DFT results

We ran r2SCAN on r2SCAN+rVV10 geometries on a surface W atom (bonded to 10 W, and to O of the adsorbate; 0.3 Å above the adsorbate-free surface's top heavy atom) beside intact adsorbed O2 on bare W(110) (coverage 0.88 per nm²) (remark: at best metastable, as a reacted form is lower) and found that its Bader charge of W (ground state) is 0.47 e and its Bader charge of W (with the core hole, counting its charge) is -0.07 e.
We ran DFT (r2SCAN) on an added W atom in a-Si4O5N2 (charge 0, mean over cells' lowest sites) (remark: a learned potential made the glass) and found that its Bader charge of W is 1.04 e and its net spin moment is 3 μB.
When vacancy-mediated W diffusion in NbSi2 in P6222, #180 (on Nb's site, paired with a vacancy of Nb) is calculated with DFT (r2SCAN), the Bader charge of W (in the lowest state) is 0.17 e, the magnetic moment of W (in the lowest state) is 0 μB, the relaxation volume (in the lowest state) is -8.7 Å³, the shortest W-Si distance (in the lowest state) is 2.57 Å and the shortest W-Nb distance (in the lowest state) is 3.22 Å.
When an extra W atom in ordinary-density amorphous SiO2 built by bond switching (charge +1, mean over cells) is calculated with DFT (r2SCAN) (remark: the glass is a bond-switching model), the Bader charge of W (at the start of migration) is 1.39 e, the net spin moment (at the start of migration) is 2 μB, the distance from W to its nearest atom (at the start of migration) is 1.75 Å and the strain energy of the glass (at the start of migration) is 8.32 eV.
We ran DFT (r2SCAN) on W(i) migration in TaN in P-62m, #189 and found that its Bader charge of W (in the lowest state) is -0.18 e, its magnetic moment of W (in the lowest state) is 0 μB, its relaxation volume (in the lowest state) is 22.4 Å³, its shortest W-N distance (in the lowest state) is 2.15 Å and its shortest W-Ta distance (in the lowest state) is 2.35 Å.
When an added W atom in a-LaAlO3 (charge +4, mean over cells' lowest sites) is calculated with DFT (r2SCAN) (remark: a learned potential made the glass), the Bader charge of W is 2.24 e and the net spin moment is 1 μB.
We ran r2SCAN on r2SCAN+rVV10 geometries on a W atom (in Cl5W; bonded to 5 Cl, and to O of the surface) of reacted WCl6 (split into Cl5W (on Hf and O) and Cl (on Hf)) on amorphous HfO2 bearing 6.7 OH groups per square nanometer (coverage 0.84 per nm²) (remark: one small patch, and a learned potential made the glass; other products may be lower) and found that its Bader charge of W (ground state) is 2.60 e.
When an extra W atom in amorphous Zr2Al2O7 (charge +5, mean over cells) is calculated with DFT (r2SCAN) (remark: a learned potential made the glass), the Bader charge of W (at the start of migration) is 2.83 e, the net spin moment (at the start of migration) is 1 μB, the distance from W to its nearest atom (at the start of migration) is 1.87 Å and the strain energy of the glass (at the start of migration) is 13.83 eV.